DFT results

With r2SCAN, we obtain for Ca$_{3}$GeO (space group #74) (biaxial ε$_{∥}$ = +2.25%, (001) plane) an energy relative to the unstrained cell of 9.154 meV/atom and a mean in-plane stress, positive in tension of 3.001 GPa.